First-principles data

With DFT-r2SCAN, we obtain for Li3PO4 (P63mc) a magnetization M of 0.0 Bohr magnetons per atom.
With r2SCAN+rVV10, we obtain for CsLiLu2Se4 (R-3m) a magnetization M of 0.0 Bohr magnetons per atom.
With r2SCAN+rVV10, we obtain for Y2SiCl2 (No. 166) a magnetization M of 0.0 Bohr magnetons per atom.
Calculations on lithium yttrium indium oxide (Li2YInO4) (No. 119) with DFT-r2SCAN yield a magnetization M of 0.0 Bohr magnetons per atom.
Calculations on Ba2LuUO6 (Fm-3m) with r2SCAN+U yield a magnetization M of 0.0 Bohr magnetons per atom.
Calculations on silver(I) arsenate (Ag3AsO4) (No. 218) with DFT-r2SCAN yield a magnetization M of 0.0 Bohr magnetons per atom.
Calculations on silver aluminum iodide (AgAlI4) (No. 82) with DFT-PBE yield a magnetization M of 0.0 Bohr magnetons per atom.
Calculations on thallium(I) fluoride (TlF) (No. 194) with r2SCANh yield a magnetization M of 0.0 Bohr magnetons per atom.
With r2SCANh, we obtain for lithium magnesium sulfide (Li2MgS2) (No. 115) a magnetization M of 0.0 Bohr magnetons per atom.
Calculations on tin ruthenium sulfide (SnRu2S4) (No. 227) with DFT-PBE yield a magnetization M of 0.0 Bohr magnetons per atom.
With DFT-PBE, we obtain for rubidium hexafluorotantalate (RbTaF6) (No. 186) a magnetization M of 0.0 Bohr magnetons per atom.
Calculations on lutetium tin telluride (Lu2SnTe4) (No. 227) with r2SCAN+rVV10 yield a magnetization M of 0.0 Bohr magnetons per atom.